First-principles data

TiNi2Si2 [I4/mmm] by r2SCAN meta-GGA -> magnetic moment 0.07 μB per atom
HgF2 [I41/amd] by DFT (PBE) -> magnetic moment 0.00 μB per atom
CsNi3F12 [P-3] by r2SCAN+U (remark: the magnetic order is undecided) -> magnetic moment 0.19 μB per atom
cubic cerium silicide (CeSi3) [Pm-3m] by r2SCAN meta-GGA -> magnetic moment 0.00 μB per atom
monoclinic CuC2O4·2H2O [C2/m] by r2SCAN+rVV10 -> magnetic moment 0.00 μB per atom
orthorhombic BaCaPt intermetallic [Pnma] by r2SCAN meta-GGA -> magnetic moment 0.00 μB per atom
triclinic PbP2O6 [P-1] by r2SCAN+rVV10 -> magnetic moment 0.00 μB per atom
TiCrB4 [Pbam] by r2SCAN meta-GGA -> magnetic moment 0.00 μB per atom